[DFT-PBEsol] Ag1 Au2 In1 Mg2 Y3 (space group Cm), Pt_Au defect, 1 in 6: substitution energy E_sub = -0.6 eV
[DFT-HSE06] ordered Ga0.6Al0.4P0.8Sb0.2 (space group Cm), (010) surface plane, 7.9 Å film: surface formation energy = 0.8 J/m2